Calculated properties

trigonal TaNbCN [#156], neutral Ta vacancy defect (Vac(Ta)) (next to 3 C and 3 N), 48-atom cell, chemical potentials of the pure elements
functional: DFT (PBEsol)
ΔEf: 3.81 eV

IrIn2 [Fm-3m], neutral Ir interstitial, 24-atom cell, Ir-rich
functional: DFT (PBEsol)
ΔEf: -0.13 eV

rhombohedral Zr6CI12 [#148], neutral H interstitial (H(i)), 38-atom cell, chemical potentials of the pure elements
functional: WC
remark: doubtful: it includes the strain energy of another functional's geometry
ΔEf: 0.04 eV

trigonal ordered NbWS0.5Te3.5 [#156], neutral Li interstitial (Li(i)), 36-atom cell, chemical potentials of the pure elements
functional: rVV10
ΔEf: -1.20 eV

cubic Hf6PtBi [#200], neutral Pt vacancy defect (Vac(Pt)), 32-atom cell, chemical potentials of the pure elements
functional: DFT (PBEsol)
ΔEf: 5.36 eV

orthorhombic Ga3Al3PSb5 [#25], neutral Sb vacancy defect (Vac(Sb)) (site 3 of 5), 24-atom cell, chemical potentials of the pure elements
functional: LAK
remark: doubtful: it includes the strain energy of another functional's geometry
ΔEf: 2.84 eV

tetragonal Ba2AgZn4Ge3 [#115], neutral Zn vacancy defect (Vac(Zn)) (site 2 of 3), 40-atom cell, chemical potentials of the pure elements
functional: PET-OMAD-S (machine-learned potential)
ΔEf: 0.99 eV

tetragonal LaTa2Ru3 [#123], neutral La vacancy defect (Vac(La)), 24-atom cell, chemical potentials of the pure elements
functional: hybrid DFT (HSE06)
remark: doubtful: it includes the strain energy of another functional's geometry
ΔEf: 2.44 eV

tetragonal FePt9Cu2 [#123], neutral antisite Fe on the Cu sublattice (Fe(Cu)), 48-atom cell, chemical potentials of the pure elements
functional: PET-OMat-S (machine-learned potential)
remark: not the ground state
ΔEf: -0.46 eV

orthorhombic Ti3Ir2CuGaAl2 [#38], neutral antisite Ga on the Ir sublattice (Ga(Ir)), 27-atom cell, chemical potentials of the pure elements
functional: MS-PBEl
remark: doubtful: it includes the strain energy of another functional's geometry
ΔEf: 1.53 eV

Mg8LaAg4 [I4/mmm], neutral Mg vacancy (14-fold site), 52-atom cell, from the pure elements
functional: PET-OMat-S (machine-learned potential)
ΔEf: 1.03 eV

HfPtSi2 [Pmn21], neutral Pt vacancy, 32-atom cell, from the pure elements
functional: DFT (PBEsol)
ΔEf: 2.18 eV

orthorhombic ordered Ta0.75Nb0.25P [#25], neutral P vacancy defect (Vac(P)) (site 2 of 4), 32-atom cell, chemical potentials of the pure elements
functional: DFT (r2SCAN)
ΔEf: 4.37 eV

monoclinic Sr2NiGe2 [#12], neutral Sr vacancy defect (Vac(Sr)) (8-fold site), 30-atom cell, chemical potentials of the pure elements
functional: DFT (r2SCAN)
ΔEf: 2.47 eV

Li5IrO4 [C2/m], neutral Li vacancy (site 2 of 3), 30-atom cell, from the pure elements
functional: MACE-MPA-0 (machine-learned potential)
ΔEf: 2.30 eV

HfGe3O8 [P2/m], neutral Li interstitial, 48-atom cell, from the pure elements
functional: mBEEF
remark: doubtful: it includes the strain energy of another functional's geometry
ΔEf: -0.23 eV

triclinic La3Au8Al3 [#2], neutral Au vacancy defect (Vac(Au)) (site 1 of 4), 28-atom cell, chemical potentials of the pure elements
functional: r2SCAN+SOC
remark: doubtful: it includes the strain energy of another functional's geometry
ΔEf: 1.14 eV

tetragonal MgNi2In [#123], neutral Ni vacancy defect (Vac(Ni)), 32-atom cell, chemical potentials of the pure elements
functional: DFT (r2SCAN)
ΔEf: 0.10 eV

La6PtSe3S2 [P-1], neutral Se vacancy (site 2 of 2), 36-atom cell, from the pure elements
functional: r2SCAN+D3(BJ)-ATM
remark: doubtful: it includes the strain energy of another functional's geometry
ΔEf: 5.26 eV

ZrFe12 [Immm], neutral N interstitial, 26-atom cell, Fe-rich
functional: SevenNet-l3i5 (machine-learned potential)
ΔEf: -1.09 eV

tetragonal Cs4TlCl5 [#79], neutral Tl interstitial (Tl(i)), 40-atom cell, chemical potentials of the pure elements
functional: MS-PBEl
remark: doubtful: it includes the strain energy of another functional's geometry
ΔEf: 1.81 eV

tetragonal beryllium selenide [#129], neutral Be vacancy defect (Vac(Be)), supercell size: 64 atoms, chemical potential limit: Se-rich
functional: rVV10
ΔEf: 1.37 eV

cubic NbVMo2 [#225], neutral antisite vanadium on the Nb sublattice, 32-atom cell, chemical potentials of the pure elements
functional: MS1
remark: doubtful: it includes the strain energy of another functional's geometry
ΔEf: -0.06 eV

tetragonal La6AlBi [#123], neutral La vacancy defect (Vac(La)) (next to 4 Bi and 8 La), 32-atom cell, chemical potentials of the pure elements
functional: MS-B86bl
remark: doubtful: it includes the strain energy of another functional's geometry
ΔEf: 1.20 eV